Computed values

| Compound | Symmetry | System | Functional | Remark | Result |
|---|---|---|---|---|---|
| InGa3PBi3 | No. 156 | - | DFT-PBEsol | - | softest optical mode frequency at q = 0 (negative if unstable) 19.35 cm⁻¹ |
| TiMn2Ga | Fm-3m | -2.4% biaxial strain in the (001) plane | DFT (r2SCAN) | doubtful | softest optical mode frequency at q = 0 (negative if unstable) 172.1 cm⁻¹ |
| HfMoNiSi2 | I-4m2 | on the lattice of HfCoNiSi2 | hybrid DFT (HSE06) | - | softest optical mode frequency at q = 0 (negative if unstable) 128.5 cm⁻¹ |
| TlSbTeO6 | No. 149 | (0001) plane strained biaxially by +2%, remaining dimensions unchanged | DFT-PBEsol | - | softest optical mode frequency at q = 0 (negative if unstable) 40.28 cm⁻¹; average high-frequency dielectric constant 3.980; long-wavelength refractive index n_∞ averaged over polarisation directions 1.995; extraordinary minus ordinary refractive index -0.101 |
| Cu3AlS4 | No. 121 | uniaxially strained by +2.25% along [001], zero transverse strain | DFT (r2SCAN) | - | softest optical mode frequency at q = 0 (negative if unstable) 97.79 cm⁻¹ |
| MoCo2 | No. 63 | - | hybrid DFT (HSE06) | - | softest optical mode frequency at q = 0 (negative if unstable) 120.0 cm⁻¹ |
| Ta2GeB | No. 194 | - | hybrid DFT (HSE06) | - | softest optical mode frequency at q = 0 (negative if unstable) 80.93 cm⁻¹ |
| Hf5BN4 | No. 87 | at 1.5 GPa | DFT-PBEsol | - | softest optical mode frequency at q = 0 (negative if unstable) 128.9 cm⁻¹ |